Simulation summary

## Cu9AuPt2 (#123), neutral antisite Cu on the Au sublattice (Cu_Au), 48-site supercell
DFT (r2SCAN) results
density of states within about 0.4 eV of the Fermi level: 0.315 states/eV per atom

## Mg2Ni3P (P63/mmc)
DFT (PBEsol) results
density of states within about 0.4 eV of the Fermi level: 0.504 states/eV per atom